Calculated properties

Ca2FeB2O6 [P-1, no. 2] was studied in r2SCAN+U shifted to the HSE06 gap, where its refractive index at 589 nm (at 35° from c) equals 1.78, its refractive index at 589 nm (at 46° from b) equals 1.83 and its refractive index at 589 nm (at 24° from a) equals 1.85.
Within r2SCAN+rVV10 shifted to the HSE06 gap, C14H12O6S3 [C2/c, no. 15] is found to have a refractive index at long wavelengths of 1.90, an electronic permittivity of 3.63, a refractive index at 589 nm of 2.09, a birefringence at long wavelengths of 0.594, a birefringence at 589 nm of 0.956 and an onset of direct absorption at 1 per μm of 2.47 eV.
Within r2SCAN+rVV10, In4Sn4Bi3 [P-1] is found to have an energy of formation of 0.05 eV/atom.
Within r2SCAN, Ca3Ir2Ga2 [Pbcm] is found to have a mean Bader basin volume (Ca) of 14.6 Å³, a mean Bader basin volume (Ir) of 31.4 Å³ and a mean Bader basin volume (Ga) of 23.8 Å³.
Within r2SCAN, PdRh2S4 [Fd-3m] is found to have a states at the Fermi level per eV per atom of its element (Pd 4d) of 1.01, a states at the Fermi level per eV per atom of its element (Rh 4d) of 0.56 and a states at the Fermi level per eV per atom of its element (S 3p) of 0.51.
Mg6HfS8 [Fm-3m] was studied in r2SCAN, where its distance to the next valence band equals 0.00 eV.
Within r2SCAN+U+rVV10, Li6TiI8 [R-3m] is found to have a mean electron mass of 18.00 m_e.
ordered K0.4Li0.6I [C2/m, no. 12] was studied in HSE06, where its computed band gap equals 5.01 eV.
Within r2SCAN, Ti7Ba2O16 [R-3, no. 148] is found to have an elastic constant (C11) of 261 GPa, an elastic constant (C12) of 194 GPa, an elastic constant (C13) of 131 GPa, an elastic constant (C33) of 391 GPa, an elastic constant (C44) of 109 GPa and an elastic constant (C14) of 5.4 GPa.
BiAgTeSe [P63mc, no. 186] was studied in HSE06, where its computed band gap equals 1.29 eV.
Within r2SCAN+rVV10, PaCe2Rb3Se6 [C2/m, no. 12] is found to have a volume of 32.5 Å³/atom.
Within r2SCAN, Pt4NiLa2Si3 [P-4m2, no. 115] is found to have a states at the Fermi level per eV per atom of its element (La 5d) of 0.66, a states at the Fermi level per eV per atom of its element (La 4f) of 0.080, a states at the Fermi level per eV per atom of its element (Ni 3d) of 1.70, a states at the Fermi level per eV per atom of its element (Pt 5d) of 0.38 and a states at the Fermi level per eV per atom of its element (Si 3p) of 0.47.
SrSe2 [I4/mcm] was studied in r2SCAN+rVV10, where its bulk over shear modulus equals 1.67, its longitudinal sound speed equals 4.14 km/s, its transverse sound speed equals 2.39 km/s, its mean sound speed equals 2.65 km/s, its Debye temperature equals 262 K and its minimum lattice thermal conductivity equals 0.55 W/(m K).
Within r2SCAN, iridium (Ir) [P42/mnm, no. 136] is found to have a mean Bader charge (Ir) of 0.00 e.
Within r2SCAN, SnY2Rb2O6 [C2/m, no. 12] is found to have an electron density of states mass of 0.48 m_e, an effective density of conduction states at 300 K of 8.3e+18 per cm³, a distance to the next conduction band of 1.87 eV, a hole mass of 3.3 m_e, a hole density of states mass of 5.3 m_e and an effective density of valence states at 300 K of 3.1e+20 per cm³.
Pu3AgK4Se8 [R-3m, no. 166] was studied in r2SCAN+rVV10, where its energy of formation equals -1.50 eV/atom.